Computed values

* (0001)-oriented β-Si3N4 with surface concentrations of 6.0 × 10¹⁴ NH2/cm² and 6.0 × 10¹⁴ NH/cm², surface N atom (bonded to 3 H and Si; donating an H bond to N, donating 2 H bonds to O; level with the adsorbate-free surface's top heavy atom) beside reacted acetylacetone (enol) (split into C5H7O2 (with no bond to the surface) and H (on N)), coverage = 0.67/nm2: PBEsol ΔSCF on r2SCAN+rVV10 geometries (remark: its lab check passed, but had no case like this; other products may be lower) core-level N 1s binding energy (from the vacuum level of the adsorbate-free surface, calibrated to one measured line) 403.59 eV, core-level N 1s binding-energy shift (relative to the substrate's own line) 3.04 eV
* dried amorphous SiO2, with strained, exposed Si and 1.4 free OH per nm², N atom (in C9H24N3Zr; bonded to 2 C and Zr, and to Si of the surface) of reacted Zr(NEtMe)4 (split into C9H24N3Zr (on O and Si) and C3H8N (on Si)), coverage 0.69 per nm²: r2SCAN ΔSCF on r2SCAN+rVV10 geometries (remark: its lab check passed, but had no case like this; one small patch, and a learned potential made the glass; the surface is metastable, as it has a lower form; other products may be lower) core-level N 1s binding energy (from the vacuum level of the adsorbate-free surface, calibrated to one measured line) 404.65 eV